Simulation summary

the reaction Ni(CO)4* → Ni(CO)3* + CO* on Al/Ni-terminated NiAl(110) precovered with 6.4 CO per nm² (0.94 nm² cell) was studied in rev-vdW-DF2 (remark: this method missed its lab check on clean surfaces' barriers; any barrier to entering the layer is left out), where its saddle-point energy with respect to the gaseous reactant equals 0.05 eV.
Within PBEsol + Boltzmann transport with a constant mean free path, hexagonal Laves phase Ir2Mg (DFT-r2SCAN optimised crystal structure) (remark: the same calculation in r2SCAN missed its lab check) is found to have an apparent carrier concentration from the magnitude of the mean Hall coefficient at 295 K of 2.50 ×10²² cm⁻³ and a Hall mobility at 295 K normalized to a 1 nm mean free path of 2.27 cm² V⁻¹ s⁻¹.
Within LAK on r²SCAN geometries, an O atom (neighbours Zn at 1.97 Å (which has 4 O), Zn at 2.02 Å (4 O), In at 2.17 Å (4 O), In at 2.34 Å (6 O); 2.89 Å from the defect) at an O vacancy (charge +1; the missing O was bonded to 2 In and 2 Zn; nearest metals In at 2.0 Å, Zn at 2.3 Å, Zn at 2.5 Å, In at 2.7 Å and Zn at 3.2 Å) in non-crystalline In-Zn oxide of metal composition In:Zn = 1:2 (remark: not checked against measurements; a learned potential made the glass; it may ionize in a larger cell; this form is never the stable one in HSE06) is found to have a ¹⁷O isotropic hyperfine coupling constant of -65.2 MHz, a principal ¹⁷O hyperfine coupling constant of smallest magnitude of -54.1 MHz, an intermediate-magnitude principal component of the oxygen-17 hyperfine interaction of -54.3 MHz and a ¹⁷O hyperfine principal value (largest in magnitude) of -87.4 MHz.
The etch reaction 1/2 In2O3(s) + 3 HCl(g) + CO(g) → InCl3(CO)(g) + 1.5 H2O(g) of bulk solid phase of In2O3 (Ia-3) was studied in RPBE//r²SCAN+rVV10 (remark: only r2SCAN+rVV10 has a lab check's verdict; the last uptake includes an O atom's return to its site), where its overall ΔE per removed atom equals -1.39 eV.
Within harmonic transition-state theory on RPBE//rev-vdW-DF2, the reaction Ir(EtCp)(cod)* → Ir(EtCp)* + cod* on Si-terminated IrSi(011) (axes b < a < c) (cod: 1,5-cyclooctadiene) (remark: the path may rise further; the barrier may be far too high, as the path may not begin at the reactant's lowest pose; only an estimate, as no saddle converged; the reactant is unbound in this method, so this means little) is found to have a log10 k_fwd (s⁻¹) at 200 °C of 7.5, a log10 k_fwd (s⁻¹) at 300 °C of 8.3 and a log10 k_fwd (s⁻¹) at 400 °C of 8.8.
PtGe2 (platinum digermanide) (Pnnm, no. 58) (r2SCAN-optimized geometry with lattice parameters c < a < b) was studied in PBEsol + Boltzmann transport with a constant mean free path (remark: the same calculation in r2SCAN missed its lab check), where its apparent carrier concentration from the magnitude of the mean Hall coefficient at 295 K equals 1.12 ×10²² cm⁻³ and its Hall mobility at 295 K normalized to a 1 nm mean free path equals 3.44 cm² V⁻¹ s⁻¹.
Within RPBE on r²SCAN geometries, Rh on Ru's site at the I2 stacking fault on (0001) in Ru (P63/mmc) (remark: not checked against measurements) is found to have a segregation energy at the site closest to the fault plane (negative = bound) of -0.148 eV.
Zr(NMe2)4 adsorbed on bare Ta(110) (molecular adsorbate, areal density 0.81 nm⁻²) was studied in vdW-DF2, where its shortest N-Ta bond length between adsorbate and surface equals 2.33 Å.
Within scalar-relativistic r²SCAN, an isolated pair of neutral Ge and Pb atoms (lowest electronic state found) is found to have an E_HOMO at R = 1.4 Å of -6.25 eV, an E_HOMO at R = 1.5 Å of -6.06 eV, an E_HOMO at R = 1.6 Å of -5.89 eV, an E_HOMO at R = 1.8 Å of -5.57 eV, an E_HOMO at R = 2 Å of -5.19 eV and an E_HOMO at R = 2.2 Å of -4.86 eV.
a substrate-free HfO2 film 6 cation layers thick, cut parallel to the (010) plane of the monoclinic P21/c crystal (-3% in-plane biaxial strain, unpassivated) was studied in HSE06 on r²SCAN+rVV10 geometries (remark: not checked against measurements; the k-mesh can miss a band edge), where its bulk-referenced electron affinity (average of the two surfaces) equals 3.42 eV.
Within RPBE//rev-vdW-DF2, an adlayer of atomic O on Si-terminated MnP-type RhSi(011) (axes b < a < c) (1.58 nm² cell) (remark: not checked against measurements; the surface itself rearranges; at best metastable in rev-vdW-DF2; lies above a mixture of thinner and denser layers in rev-vdW-DF2; may be far too high, as forms that rebuild the surface were set aside) is found to have an adsorbate formation energy averaged over the layer, 12.6 nm⁻², with the chemical potential set by O2(g) of -2.01 eV.
the aqueous cleavage of the Si-O bond of SiF2-O in the ring SiF2O(SiH2O)4 (a cluster model of SiO2) by HF2⁻ (3 additional explicit H₂O, etchant at 1 mol L⁻¹, associative reaction path) was studied in ωB97M-V/SMD//B3LYP-D4 (remark: this method missed its lab check), where its reactant-complex free energy at 25 °C, referenced to the free reactants equals 20.0 kJ/mol, its activation free energy from the separated reactants to the first transition state (Si–F bond formation) at 25 °C equals 23.9 kJ/mol, its Gibbs free energy of the first intermediate (adduct) relative to the separated reactants at 25 °C equals -4.7 kJ/mol, its Gibbs free energy of TS2 (Si–F bond formation with H transfer) relative to the separated reactants at 25 °C equals 17.4 kJ/mol, its G(INT2, adduct) − G(separated reactants) at 25 °C equals -8.2 kJ/mol and its relative free energy ΔG of the adduct INT3 at 25 °C with the separated reactants as reference equals -18.1 kJ/mol.
Within rev-vdW-DF2, HCN adsorbed on Al/Rh-terminated RhAl(110) (remark: this method missed its lab check) is found to have a surface binding energy of the adsorbate, E_b (negative if bound) of -1.32 eV and a formation energy w.r.t. CH4(g) + NH3(g) + H2(g) of 1.89 eV.
Within r²SCAN on r²SCAN+rVV10 geometries, Si in place of Hf at the 180° domain wall on (100) in polar orthorhombic (Pca21) Hf0.5Zr0.5O2 (with the tetragonal pattern kept and the polar layers in register, cations ordered in planes that alternate along c, charge 0, defect at (0, 0, 0) of the non-polar parent's cell, one defect per 51 Å² of wall) (remark: not checked against measurements; the defect partly reverses its neighbours) is found to have an absolute value of the defect energy difference between the two domains of 0.013 eV.
Pd4La3 (R-3, no. 148) (DFT-r2SCAN optimised crystal structure) was studied in r²SCAN + Boltzmann transport with a constant mean free path (remark: not checked against measurements), where its transverse orbital magnetoresistance Δρ/ρ at Bλ = 100 T nm (averaged over three axes) equals 3.7 %, its transverse orbital magnetoresistance Δρ/ρ at Bλ = 1000 T nm (averaged over three axes) equals 96 %, its longitudinal orbital MR (three-axis average, field × mean free path = 100 T nm) equals 2.0 % and its longitudinal orbital MR (three-axis average, field × mean free path = 1000 T nm) equals 39 %.
A Cu atom occupying a N lattice site in Ta2N (ditantalum nitride) (P-31m, no. 162) (most favorable crystallographically distinct site) was studied in RPBE on r²SCAN geometries (remark: not checked against measurements), where its solution energy of Cu relative to bulk Cu and N2 equals 5.62 eV.